When hexagonal strontium aluminate in P6₃22 is calculated with MS2 (remark: doubtful), the harmonic average of the effective mass of holes over crystal directions is 2.058 m_0.